First-principles data

We ran GLLB-SC on monoclinic BeP2 (beryllium diphosphide) (space group P21/c) ((010) plane strained biaxially by -0.5%) (remark: doubtful) and found that its electron effective mass is 0.44 m_e.
When monoclinic Pb2Ge3O8 (space group C2/m) is calculated with r2SCAN, the electron effective mass is 1.50 m_e.
We ran r2SCAN on orthorhombic titanium tin oxide (TiSn3O8) (space group Immm) and found that its electron effective mass is 1.22 m_e.
When orthorhombic Au2GeSe3 (space group Cmc21) is calculated with PBEsol, the electron effective mass is 0.27 m_e.
We ran HSE06+D3(BJ) on monoclinic LiH4PCO3 (space group P21/c) (+1.2% uniaxial deformation along [010]) (remark: doubtful: the cell may not be fully relaxed) and found that its electron effective mass is 0.63 m_e.
When Be2Mg3Se2Te3 (space group R3m) (+2% biaxial strain in the (0001) plane) is calculated with HSE06, the electron effective mass is 0.25 m_e.
We ran LDA on KAg2AuS2 (space group C2/c) and found that its electron effective mass is 0.37 m_e.
We ran LDA on monoclinic Bi2Si2O7 (space group C2/m) ((001) plane strained biaxially by +0.5%) and found that its electron effective mass is 0.77 m_e.